Calculations on S₇SeSn₄ (No. 160) with PET-OMat-S (machine-learned potential) yield an elastic constant C44 of 22.48 GPa.